fragmentation of a free MnCl molecule into atomic manganese and the Cl⁻ anion upon electron capture was studied in r2SCAN-D4//ωB97X-D3(BJ) (remark: not checked against measurements), where its thermochemical threshold energy at 0 K equals 0.52 eV.

Within HSE06-D3(BJ)//r2SCAN+rVV10, the reaction In* + PMe3(g) → In(PMe3)* at a top In atom (originally bonded to 6 F) on InF3(01-12) (1.17 nm² cell) (remark: not checked against measurements) is found to have a reaction energy of the ligand's uptake of -1.67 eV.

CH2CHNH(ads) on NiAl(110) with Al/Ni termination was studied in rev-vdW-DF2, where its N-H bond length within the adsorbate equals 1.03 Å.

A silicon–tin defect pair (Si_Hf–Sn_Hf) in monoclinic hafnia (charge 0, atom: O with 1 Si at 1.67 Å, 1 Sn at 2.07 Å and 1 Hf at 2.11 Å, 1.7 Å from the defect) was studied in HSE06 ΔSCF on r2SCAN geometries (remark: such values missed their lab check), where its core-level O 1s binding-energy shift (relative to the same site in the perfect crystal) equals 1.25 eV and its core-level O 1s binding-energy shift (relative to the mean over O's sites in the perfect crystal) equals 0.99 eV.

H2O* + Cl* → HCl* + OH* on Ru(0001) was studied in optB88-vdW//rev-vdW-DF2 (remark: the same calculation in rev-vdW-DF2 missed its lab check; only an estimate, as no saddle converged; the top lies below the separated reactants or products), where its activation barrier from the separately adsorbed reactants equals 1.42 eV.

Within PBEsol on r2SCAN+rVV10 geometries, a polar Pca2_1 Hf0.5Zr0.5O2(001) slab between the (110) faces of two molybdenum electrodes shorted together (8 cation planes thick, ordered alloy, bcc Mo strained to fit the film, abrupt single-domain model, polarization counted from cubic fluorite, with La in place of all the outermost cations and 1/2 O removed for each outermost cation at its top interface, at the top electrode) (remark: the same calculation in r2SCAN+rVV10 missed its lab check; includes any change in the interface's bonding) is found to have a change in the electron barrier on polarization switching (pointing away from the electrode minus toward it) of 0.69 eV.

An In atom (bonded to 5 O; to 6 O without the defect; 2.65 Å from the defect) at an O vacancy holding one H (charge -1; as H on metal; the missing O was bonded to 2 In and 2 Zn; nearest metals Zn at 1.7 Å, Zn at 1.9 Å, In at 2.7 Å, In at 2.7 Å and Ga at 3.2 Å) in amorphous InGaZnO4 (cooled at 270 K/ps) was studied in LAK on r2SCAN geometries (remark: such values missed their lab check, which had only other elements; a learned potential made the glass; metals trap two of the electrons, and in HSE06 such forms are almost never as stable as charge +1; includes a lasting rearrangement of the glass), where its quadrupole coupling C_Q of ¹¹⁵In equals 336 MHz.

Within a mean-field microkinetic model on optB88-vdW//rev-vdW-DF2 (worse than guessing on published processes), iridium thermal ALD on the Ir(111) surface by alternating IrH(CO)4 and O3 pulses (doses: 10 Pa for 2 s then 100 Pa for 10 s, with 5 s purges) (remark: this model missed its lab check; the model has no sink for the precursor's carbon, so any that stays limits growth; saturation is unsure, as dense layers rebuild the surface; unlimited, CVD-like growth from an endless supply of gas) is found to have a net Ir growth per cycle (100 °C) of 9.2 atoms/nm², a net Ir growth per cycle (200 °C) of 3100 atoms/nm² and a net Ir growth per cycle (300 °C) of 130000 atoms/nm².

Ta_4 on unpassivated Si(100) p(2×2) (buckled-dimer reconstruction) (most favorable adsorption geometry found, cluster unreacted with the surface) was studied in rev-vdW-DF2 (remark: the same calculation in r2SCAN+rVV10 missed its lab check; an atom lies within the surface; rests on an intact structure that is metastable against reacting with the surface; the flat form isn't level), where its energy to split into adsorbed clusters of 2 and 2 atoms equals 3.00 eV.

N on C's site next to interstitial F in 4H-SiC (P63mc) (in its lowest form at each charge) was studied in hybrid DFT (HSE06) (remark: the pair may not be bound; its two charges lie on unlike sites or axes; not checked against measurements), where its transition level above valence band (+2/0) equals 0.41 eV, its pressure coefficient of the transition level's height above the valence band (+2/0) equals -4 meV/GPa and its pressure coefficient of the transition level's depth below the conduction band (+2/0) equals 6 meV/GPa.

a 3-atom Ir cluster on TiN(111), with a full layer of O in the places of the next N, and H on one O in three was studied in r2SCAN+rVV10 (remark: an idealized termination; this method missed its lab check; reactions weren't searched for, so a lower one may exist), where its energy of a form that breaks surface bonds, relative to the lowest intact form equals -2.50 eV.

The reaction N-HfCl3* + NH3 + NH3 → N-HfCl2(NH2)* + NH3·HCl (co-reactant's ligand exchange; following N-H* + HfCl4 → N-HfCl3* + HCl; the grafted Hf is bonded to one N and three NH2 of the surface) on β-Si3N4 (0001) surface with NH2 and NH densities of 6.0 and 6.0 nm⁻², respectively (lateral cell area of 1.50 nm²) was studied in rev-vdW-DF2//r2SCAN+rVV10 (remark: r2SCAN+rVV10 missed its lab check on barriers), where its activation barrier (from the adsorbed state) equals 0.60 eV, its transition-state energy (relative to the separated reactants) equals -0.30 eV and its reverse barrier (from an intermediate) equals 0.44 eV.